Calculated properties

interstitial C at the coincidence interface of tetragonal MoSi2(110) with β-Si3N4(0001), one solute atom per 0.53 nm², with Si3N4 strained 3.1% and 2.8% to fit a 3:1 surface-cell match at 29.9° rotation by r²SCAN (remark: not checked against measurements; an idealized interface, with no sites tried inside the Si3N4; the fracture surfaces are metastable; includes a transfer of charge that parted faces wouldn't have) -> E_seg,FS (interstitial site in bulk MoSi2, solute on the Si3N4 fracture surface, negative if favourable) -3.58 eV
α-cristobalite SiO2(101) with 2.4 OSiMe3 and 2.4 OH per nm², band of the antisymmetric deformation of CH3 bonded to Si (24 modes per cell), 1.6 nm² cell by rev-vdW-DF2 (remark: not checked against measurements; one of several forms of this termination) -> out-of-plane IR intensity per cell 17 km/mol
4H-SiC (P63mc), Te on C's site, 4H polytype, quasi-cubic (k) C site, neutral, averaged over directions by r2SCAN + T-matrix and Boltzmann transport (remark: this method missed its lab check) -> lattice heat conductivity for 1 × 10¹⁷ defects per cubic centimetre at 300 K 422 W/m-K, lattice component of the thermal conductivity at 300 K with 1 × 10¹⁸ defects per cm³ 386 W/m-K, lattice thermal conductivity at 300 K for a defect concentration of 1 × 10¹⁹ cm⁻³ 290 W/m-K, κL at 300 K with 1 × 10²⁰ defects/cm³ 136 W/m-K
Ta4N5 (I4/m), Ag on Ta's site by r²SCAN -> Ag Bader charge 0.57 e, local magnetic moment on Ag 0.0 Bohr magnetons, defect relaxation volume 6.0 Å^3, closest Ag-N contact 2.11 angstrom
amorphous phase of In-Ga-Zn-O with 4:2:3 cation stoichiometry, In atom (bonded to 6 O; 3.09 Å from the defect) at interstitial H (charge +1; as a hydroxyl; nearest metals Ga at 2.3 Å, Zn at 2.4 Å, Ga at 2.8 Å, In at 3.1 Å and Zn at 3.2 Å) by r²SCAN (remark: such values missed their lab check, which had only other elements; a learned potential made the glass) -> ¹¹⁵In nuclear quadrupole coupling constant (C_Q) -144 MHz, ηQ 0.75
conversion of hexafluoroacetylacetonate and H2O to hexafluoroacetylacetone (enol) and OH on ruthenium (0001) (all species adsorbed), Hhfac: hexafluoroacetylacetone (enol), hfac: hexafluoroacetylacetonate by r2SCAN+rVV10//rev-vdW-DF2 (remark: not checked against measurements) -> ΔE_rxn (species adsorbed separately) -0.07 eV
N on O's site in amorphous In-Ga oxide (In:Ga = 2:1), at an O site originally bonded to Ga at 1.87 Å, Ga at 1.89 Å, In at 2.41 Å, In at 2.47 Å by HISS (remark: a learned potential made the glass; not checked against measurements, and a related check on crystals missed; a single hole may be bound too weakly; one site in one model; a lower form of another sort isn't counted) -> correlation energy U -0.47 eV
amorphous ternary In-Zn-O oxide, In:Zn = 1:5 by atom count by HSE06 (remark: a learned potential made the glass) -> In contribution to the CBM 13 %, Zn contribution to the CBM 42 %, O contribution to the CBM 45 %
bare Mo(110), reaction [CH3O3S]* + MoO2Cl2 → Cl* + [CH3O3S]MoO2Cl* at a full inhibitor layer of methanesulfonic acid (bound by MeSO3H → CH3SO3* + ½ H2; 5.9 per nm²), 1.54 nm² cell by r2SCAN+rVV10 (remark: not checked against measurements; a product has no bond to the surface, and might desorb) -> ΔEr for forming the adsorbed products from the non-interacting reactants -0.28 eV
the reaction Rh(PF3)4* → Rh(PF3)3* + PF3* on Rh(111) by RPBE//rev-vdW-DF2 (remark: this method puts whole depositions too far uphill; a bond is so stretched that an adsorbate may be little more than its pieces) -> ΔE_rxn (species adsorbed separately) -2.00 eV
NH2/NH-terminated a-Si3N4 (4.3 NH2 nm⁻², 4.3 NH nm⁻²), etch step (*N)2(*NH)SiF + H2O(g) → (*N)(*NH)SiF(OH) + *NH (H2O breaking the Si-N back bond (to *N)), Si site with initial bond lengths Si-F 1.61 Å and Si-N 1.70, 1.78, 1.82 Å, breaking the 1.82 Å bond, 1.16 nm² cell by RPBE//r2SCAN+rVV10 (remark: not checked against measurements; one patch of a glass that a learned potential made; one site of one small amorphous model; the surface is metastable, as it has a lower form) -> energy of adsorption before reaction (negative = favourable) -0.34 eV
monoclinic ZrO2 (P21/c), interstitial C, with the pure elements as reservoirs by HSE06 (remark: a lower state may be missing; not checked against measurements) -> defect formation energy E^f for a mid-gap Fermi level 3.55 eV, equilibrium charge state for a mid-gap Fermi level 2 e, defect formation energy at the valence band maximum (q = +4) -6.59 eV, defect formation energy at the valence band maximum (q = +2) -1.72 eV, defect formation energy at the valence band maximum (q = 0) 5.65 eV
pair of neutral Al and Y atoms in vacuum, lowest state found, impact parameter b = 0, vs. Ecm by scalar-relativistic ωB97M-V (remark: not checked against measurements) -> distance of closest approach at 1 eV 2.146 angstrom, distance of closest approach at 3 eV 1.926 angstrom, distance of closest approach at 10 eV 1.606 angstrom, distance of closest approach at 30 eV 1.326 angstrom, distance of closest approach at 100 eV 1.020 angstrom, distance of closest approach at 300 eV 0.735 angstrom
pair of neutral Na and La atoms in vacuum, lowest-lying state found, measured from the free-atom dissociation limit by scalar-relativistic MP2 (remark: not checked against measurements) -> V(r = 1.8 Å) 7.468 eV, V(r = 2 Å) 3.933 eV
amorphous Al2O3 with 7.2 OH per nm², reaction HfCpCl3 → Hf(C5H5)Cl2* + Cl* (with one of the surface's OH pulled off it and onto the Hf in the product's settled form; HfCpCl3 = trichloro(cyclopentadienyl)hafnium), 1.11 nm² cell by rev-vdW-DF2//r2SCAN+rVV10 (remark: r2SCAN+rVV10 missed its lab check on barriers; one patch of a glass that a learned potential made; other bonds change too; the saddle may be that of another motion; the slab has a lower form) -> ΔE‡ relative to the separated reactants -0.65 eV
Cu2O(100) with 5.6×10¹⁴ cm⁻² bridging OH (copper native oxide model), full inhibitor layer of 3-hexyne (bound by hexyne + H* → C6H11*), grafting density 2.8 molecules/nm², 1.43 nm² simulation cell by HSE06-D3(BJ)//r2SCAN+rVV10 (remark: r2SCAN+rVV10 missed its lab check on layers' densities and losses; this layer may not form) -> mean ΔE_rxn per molecule -1.80 eV, reaction energy for refilling the vacancy left by the most weakly bound molecule -1.90 eV